We ran DFT (r2SCAN) on CaSc5Pd6 (space group Cmmm) and found that its ΔE_f is -0.86 eV per atom. We ran hybrid DFT (HSE06) on Cs3Pb2US6 (space group #12) and found that its calculated energy band gap is 2.27 eV. When Zr6CrTe2 (space group #189) is calculated with DFT (r2SCAN) (remark: metallic, and in good metals electrons carry most of the heat), the bulk/shear modulus ratio is 2.13, the longitudinal wave velocity is 4.90 km/s, the transverse sound velocity is 2.63 km/s, the average sound velocity is 2.94 km/s, the Θ_D is 313 K and the minimum lattice thermal conductivity κ_min is 0.73 W/m-K. We ran r2SCAN+U on YMnTeO6 (space group #15) and found that its C11 is 265 GPa, its C12 is 116 GPa, its C13 is 99.9 GPa, its C22 is 301 GPa, its C23 is 102 GPa and its C33 is 188 GPa. When ZnGa2Al9 (space group #123) is calculated with DFT (r2SCAN), the free-carrier plasma energy without interband screening is 11.13 eV, the minimum unscreened plasma energy over polarizations is 10.93 eV, the energy of the lowest plasmon mode is 15.34 eV, the Q_LSP (−ε′/ε″) at 633 nm is 1.7, the opaque-surface solar absorptance α_sol is 10 % and the T_lum (film thickness 10 nm) is 7 %. We ran DFT (r2SCAN) on MgPd2In (space group #225) and found that its distance between the nearest magnesium and palladium atoms is 2.78 angstrom and its distance between the nearest palladium and indium atoms is 2.78 angstrom. When ScRuZn2 (space group #139) is calculated with DFT (r2SCAN), the distance between the nearest scandium and ruthenium atoms is 2.69 angstrom and the shortest Zn–Zn distance is 2.69 angstrom. When Ag2Zn5Ga5 (space group C2/m) is calculated with DFT (r2SCAN), the occupation n_4p per Ga atom is 2.5 and the DOS-weighted average of E − E_F over occupied Ga 4p states is -3.98 eV. When Ni2PtSb6 (space group #162) is calculated with DFT (r2SCAN), the B_0 is 101 GPa. When Pd2HfSb (space group P63/mmc) is calculated with DFT (r2SCAN), the distance between the nearest palladium and antimony atoms is 2.69 angstrom and the distance between the nearest palladium and hafnium atoms is 2.89 angstrom. When Na3Fe2PdO6 (space group #12) is calculated with hybrid DFT (HSE06), the calculated energy band gap is 2.69 eV. When Ca2Fe2As2N (space group C2/m) is calculated with DFT (r2SCAN), the mean Bader basin volume V_Bader of Ca is 13.4 Å3, the mean Bader basin volume V_Bader of Fe is 12.4 Å3, the mean Bader basin volume V_Bader of As is 28.7 Å3 and the mean Bader basin volume V_Bader of N is 15.3 Å3. When BaLa2O4 (space group #63) is calculated with DFT (r2SCAN), the average net Bader charge per Ba atom is 1.53 e, the average net Bader charge per La atom is 2.06 e and the average net Bader charge per O atom is -1.41 e. We ran DFT (r2SCAN) on NpP2ClO8 (space group #12) and found that its distance between the nearest phosphorus and oxygen atoms is 1.52 angstrom, its distance between the nearest chlorine and oxygen atoms is 1.94 angstrom and its distance between the nearest neptunium and oxygen atoms is 2.11 angstrom. We ran r2SCAN+U on Mg2MnO2(BO3) (space group Pbam) and found that its magnetic moment is 0.00 μB per atom. We ran DFT (r2SCAN) on CaCuGa4 (space group Cmcm) and found that its σ_abs/V for a small spherical nanoparticle in water at λ = 400–700 nm is 11 μm²/μm³ and its σ_abs/V for a small spherical nanoparticle in water at λ = 700–1350 nm is 2.9 μm²/μm³. We ran DFT (r2SCAN) on Mg8In3Ga2 (space group #65) and found that its real part of the relative permittivity at 633 nm is -2.3 and its imaginary part of the relative permittivity at 633 nm is 33. We ran r2SCAN+rVV10 on K2MgZn2Se4 (space group #12) and found that its distance between the nearest zinc and selenium atoms is 2.39 angstrom, its distance between the nearest magnesium and selenium atoms is 2.71 angstrom and its distance between the nearest potassium and selenium atoms is 3.34 angstrom. We ran r2SCAN+rVV10 on UOBr (space group #166) and found that its O-site V_zz is 0.20 ×10²¹ V/m², its (V_xx − V_yy)/V_zz at the O site is 0.00, its magnitude of e²qQ/h at the O site is 0.126 MHz, its highest nuclear quadrupole resonance frequency of oxygen is 0.038 MHz, its Br-site V_zz is 2.48 ×10²¹ V/m² and its (V_xx − V_yy)/V_zz at the Br site is 0.00. When LaYPt4In2 (space group #187) is calculated with DFT (r2SCAN), the CIELAB lightness is 74, the a* is 3, the CIELAB b* (+ yellow, − blue) is 4 and the C*_ab is 5. We ran r2SCAN+rVV10 on Ho2SiI2 (space group #166) (remark: 4f levels left out) and found that its calculated energy band gap is 0.18 eV. When V2NiAu (space group P4/mmm) is calculated with DFT (r2SCAN) (remark: With all its spins parallel, the crystal lies 69 meV per spin above this order in r2SCAN, which is far less than in the model. So its spins don't follow the model, and none of these values can be relied on), the avg. spin mag. moment per V (own + induced) is 1.77 μB. When PtAuSn2 (space group #164) is calculated with DFT (r2SCAN), the atomic volume is 21.5 Å³/atom. We ran DFT (r2SCAN) on Eu2Au6Al3 (space group #167) and found that its ΔE_f is -0.72 eV per atom. We ran DFT (r2SCAN) on LiAcAgGe2 (space group I-4m2) and found that its mean interband ε″ (800–2500 nm) is 19. We ran DFT (r2SCAN) on Zr2Pd3Au4 (space group #12) and found that its R(450 nm) is 51 %, its R(550 nm) is 49 %, its R(633 nm) is 50 % and its R(650 nm) is 51 %. We ran DFT (r2SCAN) on Ca2Os2O7 (space group Fd-3m) and found that its average net Bader charge per Ca atom is 1.60 e, its average net Bader charge per Os atom is 2.41 e and its average net Bader charge per O atom is -1.14 e. We ran DFT (r2SCAN) on YNiRhGa2 (space group #129) and found that its R(450 nm) is 52 %, its R(550 nm) is 56 %, its R(633 nm) is 61 % and its R(650 nm) is 61 %. We ran r2SCAN+U on InGa2MoO6 (space group #15) and found that its electron mass parallel to the b-axis is 0.32 m_0, its m_e* (25° from [101]) is 0.34 m_0 and its m_e* (6° from [10−1]) is 0.35 m_0. We ran r2SCAN+rVV10 shifted to the HSE06 gap on SrCaPbCl6 (space group #102) and found that its n_⊥c (λ = 589 nm) is 1.78 and its refractive index for 589 nm light polarised parallel to the c-axis is 1.82. We ran DFT (r2SCAN) on RbCoMnSe3 (space group #11) and found that its occupation n_4p per Se atom is 4.9 and its DOS-weighted average of E − E_F over occupied Se 4p states is -2.98 eV. We ran DFT (r2SCAN) on Rh3InPbS2 (space group #166) and found that its real part of the relative permittivity at 633 nm is -4.0 and its imaginary part of the relative permittivity at 633 nm is 16.